The band of the symmetric Si-Cl stretch of Cl bonded to Si (mixed with the motion of the slab's own bonds; skeletal bend at Si bonded to three Cl and O; one mode per cell) at the reacting site before the step O-H* + O-SiCl3* → (O)2SiCl2* + HCl (earlier: SiCl4 binds at O-H and loses Cl as HCl) on amorphous SiO2 with 4.1 OH per nm² (1.5 nm² cell) was studied in rev-vdW-DF2 (remark: such values missed their lab check in r2SCAN+rVV10; one small patch, and a learned potential made the glass; less sure, as it couples to atoms that were held), where its harmonic frequency ω equals 439 cm⁻¹.
Within r²SCAN, a N-on-Si antisite in β-trisilicon tetranitride in P63/m, no. 176 (charge -3, C1 symmetry, local vibrational mode: the only one found about its light atoms, in a phonon gap) (remark: its lab check passed, but had no case like this; further local modes may be missing; may lie within the host's longitudinal optical band) is found to have a harmonic frequency ω of 776 cm⁻¹ and a ν̃_harm (¹⁴N → ¹⁵N at the defect's N) of 770 cm⁻¹.
The band of the symmetric Al-O stretch of OH bonded to two Al (mixed with the skeletal bend at Al bonded to five O; one mode per cell) on amorphous Al2O3 surface with 7.2 OH groups per nm² (in-plane cell area of 1.1 nm²) was studied in rev-vdW-DF2 (remark: such values missed their lab check in r2SCAN+rVV10; one small patch, and a learned potential made the glass; less sure, as it couples to atoms that were held), where its harmonic frequency ω equals 614 cm⁻¹.
Within rev-vdW-DF2, the band of the As-H stretch of AsH bonded to Al and C (one mode per cell) at the reacting site after the step AsH2C(CH3)3(g) → AsHC(CH3)3* + H* (at two bonded surface atoms (bare Al and bare As)) on clean AlAs(110) (in-plane cell area of 1.4 nm²) (remark: the product may have lower forms) is found to have a harmonic frequency ω of 2071 cm⁻¹.